DFT results

When hafnium niobium carbide (Hf$_{2}$Nb$_{7}$C$_{6}$) in P1, no. 1 is calculated with r2SCAN+SOC (remark: doubtful: it includes the strain energy of another functional's geometry), the formation energy is -0.77 eV per atom.
When C$_{12}$H$_{10}$CuN$_{12}$ in P$\bar{1}$, no. 2 is calculated with rVV10, the formation energy is 0.02 eV per atom.
We ran SevenNet-l3i5 (machine-learned potential) on rhodium tin telluride (RhSnTe) in P2$_{1}$/c, no. 14 and found that its formation energy is -0.52 eV per atom.
When the Y-Pd-Au compound YPdAu$_{4}$ in F$\bar{4}$3m, no. 216 is calculated with r2SCAN-L, the formation energy is -0.45 eV per atom.
When KMgBiI6 in P312 is calculated with HSE06, the formation energy is -1.06 eV per atom.
When scandium gold aluminum germanide (Sc$_{2}$AuAl$_{4}$Ge$_{2}$) in I4/mmm, no. 139 is calculated with LAK (remark: doubtful: it includes the strain energy of another functional's geometry), the formation energy is -0.35 eV per atom.
We ran r2SCAN+rVV10 on tin zirconium selenide (SnZrSe$_{4}$) in C2/m, no. 12 and found that its formation energy is -0.94 eV per atom.
We ran PET-OMat-S (machine-learned potential) on the Fe-In compound FeIn$_{3}$ in P4$_{2}$/mnm, no. 136 and found that its formation energy is 0.04 eV per atom.
We ran MACE-MPA-0 (machine-learned potential) on Ba2CaB6O12 in R-3 and found that its formation energy is -2.87 eV per atom.
We ran r2SCAN on iron platinum nickel silicide (FePtNiSi$_{3}$) in Pmm2, no. 25 and found that its formation energy is -0.19 eV per atom.
We ran PET-OMat-S (machine-learned potential) on scandium titanium carbide (Sc$_{2}$TiC$_{2}$) in C2/m, no. 12 and found that its formation energy is -0.54 eV per atom.
When titanium molybdenum carbide (Ti$_{2}$Mo$_{2}$C$_{3}$) in R$\bar{3}$m, no. 166 is calculated with r2SCAN, the formation energy is -0.41 eV per atom.
When zirconium niobium germanide (Zr$_{2}$NbGe$_{2}$) in P4/mbm, no. 127 is calculated with SevenNet-l3i5 (machine-learned potential), the formation energy is -0.76 eV per atom.
When CoAuCuSn3 in P-3m1 is calculated with PBEsol, the formation energy is -0.14 eV per atom.
We ran r2SCAN+D3(BJ) on C$_{8}$O$_{4}$Te$_{2}$ in Pca2$_{1}$, no. 29 and found that its formation energy is 0.02 eV per atom.
We ran PET-OMat-S (machine-learned potential) on the Ba-Cu-Pd-Zn compound Ba$_{2}$CuPd$_{3}$Zn$_{4}$ in C222, no. 21 and found that its formation energy is -0.40 eV per atom.